[transition-state theory on HSE06-D3(BJ)//r2SCAN+rVV10] clean (110) surface of GaP, etch step *GaCl2 + HCl(g) → *GaCl2-Cl + H (on 1 P), where Cl is shared with Ga (HCl splitting its H-Cl bond; once the site has reacted with 2 HCl), surface unit cell of 1.25 nm² (remark: not checked against measurements): lg(r/s⁻¹) per free surface site at 600 °C, starting from the gas at a pressure of 1 Torr = 4.4, log10 of the unimolecular rate constant in s⁻¹ at 25 °C, intermediate to transition state = -10.1, log10 of the unimolecular rate constant in s⁻¹ at 250 °C, intermediate to transition state = -0.3, log10 of the unimolecular rate constant in s⁻¹ at 600 °C, intermediate to transition state = 5.0
[transition-state theory on RPBE//r2SCAN+rVV10] Si(111) with one F on each top Si atom, etch step (*Si)SiF3 + Br(g) → *Si• + SiBrF3(g) (Br• breaking the last Si-Si back bond; once the site has reacted with 2 F2), surface unit cell of 1.15 nm² (remark: r2SCAN+rVV10 missed its lab check on barriers; an adsorbed atom starts beneath the surface; semilocal DFT tends to lower or remove radicals' barriers; without the halogen atom's spin-orbit coupling): lg(r/s⁻¹) per free surface site at 25 °C, starting from the gas at a pressure of 1 Torr = -3.9, lg(r/s⁻¹) per free surface site at 250 °C, starting from the gas at a pressure of 1 Torr = -0.5, lg(r/s⁻¹) per free surface site at 600 °C, starting from the gas at a pressure of 1 Torr = 1.3
[transition-state theory on rev-vdW-DF2//r2SCAN+rVV10] fluorinated m-ZrO2(-111), F areal density 18.0 × 10¹⁴ cm⁻², ligand transfer F* + HCOOH → HCOO* + HF, which hands HCOO to a top Zr atom (originally bonded to 5 F and 3 O), surface unit cell of 1.33 nm² (remark: r2SCAN+rVV10 missed its lab check on barriers; the products lie above the transition state; the starting site has a lower form; the surface is metastable, as it has a lower form): lg(r/s⁻¹) per free surface site at 150 °C, starting from the gas at a pressure of 1 Torr = 2.4, lg(r/s⁻¹) per free surface site at 250 °C, starting from the gas at a pressure of 1 Torr = 2.0, lg(r/s⁻¹) per free surface site at 350 °C, starting from the gas at a pressure of 1 Torr = 1.7, log10 of the rate constant (s⁻¹) from the adsorbed state at 150 °C = 3.3, log10 of the rate constant (s⁻¹) from the adsorbed state at 250 °C = 5.0, log10 of the rate constant (s⁻¹) from the adsorbed state at 350 °C = 6.1
[transition-state theory on RPBE//r2SCAN+rVV10] F-terminated α-quartz SiO2(0001) (9.7 F/nm²), etch step (*O)SiF3 + H(g) → *O• + SiHF3(g) (H• breaking the last Si-O back bond, from the Si side; once the site has reacted with 1 HF), 1.44 nm² supercell (remark: r2SCAN+rVV10 missed its lab check on barriers; a lower path may exist; semilocal DFT tends to lower or remove radicals' barriers): log10 of the rate of passage through the TS in s⁻¹ per free site from the gas-phase reactant at 1 Torr and 25 °C = -28.6, log10 of the rate of passage through the TS in s⁻¹ per free site from the gas-phase reactant at 1 Torr and 250 °C = -14.1, log10 of the rate of passage through the TS in s⁻¹ per free site from the gas-phase reactant at 1 Torr and 600 °C = -6.4